First-principles data

At the PET-MAD-S 1.6 (machine-learned potential) level, K2PtSi2 [P-3m1, trigonal] shows a formation energy per atom of -0.1 eV atom⁻¹.